DFT results

Within PBEsol ΔSCF on r2SCAN+rVV10 geometries, a C atom (in C3H9O5Si; bonded to 3 H and O; one of 3 alike) of the adsorbed product of the step O-SiMe(OMe)2* + O3 → O-Si(OMe)2(OOOMe)* (earlier: SiMe(OMe)3 binds at O-H and loses OMe as MeOH) on α-cristobalite SiO2(101) with 4.9 Q³ silanols/nm² (surface concentration Γ = 0.61 nm⁻²) (remark: not checked against measurements; the product may have lower forms) is found to have a core-level C 1s binding-energy shift (relative to C bonded to 3 H and O in gaseous SiMe(OMe)3) of 0.19 eV. Within HSE06 ΔSCF on r2SCAN+rVV10 geometries, a C atom (in C2H6Al; bonded to 3 H and Al, and to Hf of the surface) of the adsorbed product of the step O-H* + AlMe3 → O-AlMe2* + CH4 on (-111)-oriented monoclinic HfO2 after surface hydroxylation (2.3 × 10¹⁴ terminal and 2.3 × 10¹⁴ bridging OH groups/cm²) (surface concentration Γ = 0.76 nm⁻²) (remark: not checked against measurements; the product may have lower forms) is found to have a core-level C 1s binding-energy shift (relative to C bonded to 3 H and Al in gaseous AlMe3) of -0.76 eV.